First-principles data

According to HSE06, an interstitial O atom near the interface of a SiO2 layer on Si(110) (0.7 Å into the Si from interface 1, bonded to 2 Si at charge 0) (remark: one site in one model; shallow levels aren't counted) has a stable charge q for E_V ≤ E_F ≤ E_C of Si of 0.00 e.
At the TASK level, an O vacancy near the interface of HfO2/SiO2 on Si(110) (1.6 Å into the amorphous SiO2 from interface 2, the first interface of SiO2 with HfO2, at a site bonded to 2 Si) (remark: one site in one model; shallow levels aren't counted) shows a stable charge q for E_V ≤ E_F ≤ E_C of Si of 0.00 e.
According to HISS, near-interfacial oxygen vacancy in the HfO2/Si(001) system (2.7 Å into the amorphous HfO2 from interface 1, the upper (001) face of Si against HfO2, at a site bonded to 3 Hf) (remark: one site in one model; shallow levels aren't counted; a nearby site is lower; a lower state of another sort isn't counted; a lower structure may be missing) has a stable charge q for E_V ≤ E_F ≤ E_C of Si of 2 e.
At the r2SCAN level, an N DB (two Si backbonds) + F near the Si4O5N2/Si(001) interface (4.5 Å into the amorphous Si4O5N2 from interface 2) (remark: one site in one model; shallow levels aren't counted; a lower structure may be missing) shows a stable charge q for E_V ≤ E_F ≤ E_C of Si of 0.00 e.